Relaxed structures from a DFT study of the Pd vacancy on Si-terminated MnP-type PdSi(100)

They can include metastable forms and reference structures, such as a clean host or a free molecule. Learned potentials proposed many of the starting structures, and made any amorphous part.

A slab (Pd63Si56), relaxed in r2SCAN with the first 56 atoms held:
119
Lattice="13.8002 0 0 6.9001 12.2611 0 0 0 24" pbc="T T F"
Pd 4.313 1.894 6.533
Pd 7.763 1.894 6.533
Pd 11.213 1.894 6.533
Pd 14.663 1.894 6.533
Pd 2.587 4.237 6.5
Pd 6.038 4.237 6.5
Pd 9.488 4.237 6.5
Pd 12.938 4.237 6.5
Pd 7.763 8.024 6.533
Pd 11.213 8.024 6.533
Pd 14.663 8.024 6.533
Pd 18.113 8.024 6.533
Pd 6.038 10.367 6.5
Pd 9.488 10.367 6.5
Pd 12.938 10.367 6.5
Pd 16.388 10.367 6.5
Si 4.313 5.688 7.499
Si 7.763 5.688 7.499
Si 11.213 5.688 7.499
Si 14.663 5.688 7.499
Si 7.763 11.818 7.499
Si 11.213 11.818 7.499
Si 14.663 11.818 7.499
Si 18.113 11.818 7.499
Si 2.587 2.622 8.326
Si 6.038 2.622 8.326
Si 9.488 2.622 8.326
Si 12.938 2.622 8.326
Si 6.038 8.753 8.326
Si 9.488 8.753 8.326
Si 12.938 8.753 8.326
Si 16.388 8.753 8.326
Pd 0.863 1.171 9.325
Pd 4.313 1.171 9.325
Pd 7.763 1.171 9.325
Pd 11.213 1.171 9.325
Pd 6.038 4.959 9.292
Pd 9.488 4.959 9.292
Pd 12.938 4.959 9.292
Pd 16.388 4.959 9.292
Pd 4.313 7.302 9.325
Pd 7.763 7.302 9.325
Pd 11.213 7.302 9.325
Pd 14.663 7.302 9.325
Pd 9.488 11.09 9.292
Pd 12.938 11.09 9.292
Pd 16.388 11.09 9.292
Pd 19.838 11.09 9.292
Si 4.313 3.508 10.29
Si 7.763 3.508 10.29
Si 11.213 3.508 10.29
Si 14.663 3.508 10.29
Si 7.763 9.639 10.29
Si 11.213 9.639 10.29
Si 14.663 9.639 10.29
Si 18.113 9.639 10.29
Si 2.624 0.446 11.138
Si 12.918 0.435 11.135
Si 6.036 0.418 11.181
Si 9.476 0.405 11.18
Si 9.486 6.544 11.165
Si 12.939 6.538 11.181
Si 16.384 6.549 11.164
Si 6.034 6.55 11.169
Pd 4.311 1.902 12.109
Pd 7.758 1.89 12.105
Pd 11.211 1.853 12.107
Pd 14.678 1.869 12.116
Pd 2.598 4.22 12.066
Pd 6.023 4.23 12.089
Pd 9.545 4.191 12.057
Pd 12.881 4.194 12.062
Pd 7.755 8.05 12.084
Pd 11.217 7.994 12.096
Pd 14.668 8.018 12.086
Pd 18.101 7.987 12.11
Pd 5.973 10.343 12.051
Pd 12.921 10.335 12.089
Pd 16.404 10.33 12.092
Pd 9.55 10.366 12.058
Si 7.748 11.792 12.922
Si 7.838 5.735 13.056
Si 14.59 5.697 13.095
Si 14.668 11.803 13.144
Si 4.324 5.651 13.207
Si 11.166 5.686 13.248
Si 11.23 11.832 13.176
Si 18.108 11.807 13.177
Si 9.439 2.598 13.985
Si 6.019 2.684 14.034
Si 12.956 2.658 14.046
Si 12.903 8.748 14.026
Si 16.43 8.729 14.028
Si 6.086 8.787 13.98
Si 9.437 8.832 13.982
Si 2.738 2.726 14.085
Si 0.946 1.214 14.679
Pd 4.406 1.189 14.845
Pd 12.913 4.998 14.773
Pd 16.222 5.005 14.758
Pd 9.245 11.214 14.847
Pd 20.033 11.161 14.836
Pd 7.715 1.209 14.893
Pd 11.173 1.261 14.869
Pd 9.369 4.933 14.858
Pd 6.378 4.968 14.889
Pd 4.391 7.372 14.911
Pd 7.796 7.414 14.885
Pd 14.643 7.396 14.858
Pd 11.127 7.472 14.892
Pd 12.958 11.069 14.884
Pd 16.408 11.064 14.89
Si 11.193 3.57 15.698
Si 11.068 9.81 15.739
Si 14.673 9.627 15.758
Si 18.252 9.719 15.771
Si 7.813 3.368 15.925
Si 7.767 9.574 15.93
Si 4.358 5.151 15.98
